According to LDA, LiSe2NbO7 (space group Cmcm) has a hole mass (harmonic mean over directions) of 1.036 m_e. At the PET-MAD-S 1.6+D3(BJ) (machine-learned potential) level, SrPbH4 (space group P4/nmm) (remark: without LO-TO splitting) shows a highest zone-center phonon frequency of 1212 cm-1. According to GFN1-xTB (tight binding), SnSi4C7 (space group P-6) (remark: without LO-TO splitting) has a highest zone-center phonon frequency of 1122 cm-1. According to PBEsol, a freestanding sheet of ordered Hg0.5Zn0.5Br2 has a mean distance to the nearest neighbour of 2.647 Å, a height between the outermost atoms of 3.100 Å, a lattice constant a of 3.857 Å, a lattice constant b of 6.783 Å and a mean distance from the Hg site to its 6 nearest neighbours of 2.797 Å.